r2SCAN run on Pd₆Co (#12) finished: density = 11.37 g/cm^3, mean distance to the closest neighbouring atom = 2.699 angstrom, lattice constant a = 8.672 angstrom, length of lattice vector b = 3.877 angstrom, lattice parameter c = 6.123 angstrom, β (conventional cell) = 98.17 deg
PBEsol run on BaVSSe₂ (#38), spin polarization neglected (remark: doubtful: the average over energy may be far from the value at the Fermi level itself, and can even change the other way) finished: average DOS within approximately ±0.2 eV of the Fermi level = 0.891 states/eV per atom
HSE06 run on Ta6VCrMn8 (I4/mmm) finished: mean atomic volume = 13 Å^3/atom
r2SCAN run on MgZnBiSbN₄ (#7), (001) biaxial strain, ε∥ = +2%, ε⊥ = 0 finished: strong-absorption edge at α = 10 × 10⁴ cm⁻¹ = 1.895 eV, 589 nm reflectivity = 37.77 %, index of refraction n for 589 nm light = 3.619, extinction coefficient at 589 nm = 1.388, index of refraction n for 193 nm light = 2.103, extinction coefficient at 193 nm = 1.458